First-principles data

We ran transition-state theory on r2SCAN+rVV10 on the reaction C6H6N* + H* → aniline at a full inhibitor layer of aniline (bound by aniline + NH2* → C6H6N* + NH3; 3.8 per nm²) on aminated (001) facet of monoclinic HfO2 with bridge sites occupied by NH2 at 3.8 groups/nm² and OH at 3.8 groups/nm² (1.06 nm² supercell) (remark: this method missed its lab check on layers' densities and losses; the slab has a lower form) and found that its log10(k_des/s⁻¹) of the gaseous product at 250 °C is 2.7.